Computed values

r2SCAN with HSE06 band edges gives a Nb dopant on a W site (Nb(W)) in Cu6S8SnW [#216] (Δμ at the growth limit of lowest defect ΔHf) a formation energy with Fermi level at valence band top (charge 0) of 0.98 eV and a formation energy with Fermi level at valence band top (charge -1) of 1.20 eV.
r2SCAN with HSE06 band edges predicts that a N dopant on an O site (N(O)) in O6SnSrTe [#149] has a unpaired electrons (charge +1) of 2, a unpaired electrons (charge 0) of 1 and a unpaired electrons (charge -1) of 0.00.
r2SCAN+U predicts that BaVOF4 [Fdd2] has an energy above hull of 15 meV/atom and a density of 4.65 g/cm³.
r2SCAN with HSE06 band edges predicts that a H interstitial defect (H(i)) in BeCdS2 [#122] has a transition level above valence band (+1/-1) of 2.23 eV and a transition level below conduction band (+1/-1) of 1.29 eV.
r2SCAN on a learned potential's paths gives V(Cu) migration in wurtz-kesterite Cu2S4SiZn (ion charge: 1, path: the easiest that leads in all three directions) a migration barrier in all three directions of 1.04 eV.
r²SCAN gives the As–Zr complex (As(Si)–Zr(Si)) in alpha-quartz O2Si (remark: the host may rearrange around As_Si–Zr_Si(-1)) a binding energy (positive if they attract) (As_Si(-1) + Zr_Si(0) → As_Si–Zr_Si(-1)) of 1.02 eV.
r2SCAN+rVV10 gives AgInSTe (010) [#9] (InTeS termination above Ag, from the bulk band edges) an electron affinity of 4.85 eV.
r2SCAN+U gives the (001) surface of Dy2Co(SO4)2(TeO3)2 [P-1] (ending in half a plane of Co over O) an outer atoms move out from slab middle (Co) of -0.60 Å.
r²SCAN predicts that AgO5PSn (100) [#15] (O termination above O and AgSnOP) has a theoretical gap at face of 1.52 eV.
r²SCAN gives AsLa3O3 (10-2) [#12] (LaO3 termination above La, from the bulk band edges) an electron affinity of 1.46 eV.
HSE predicts that the Ge–Hf complex (Ge(Zr)–Hf(Zr)) in monoclinic O2Zr has a net spin moment (charge +1) of 1 μB, a net spin moment (charge 0) of 0 μB and a net spin moment (charge -2) of 0 μB.
r²SCAN predicts that β-Cu2O7V2 (011) [#15] (O termination above O and 3 O) has a surface energy of 0.56 J/m2.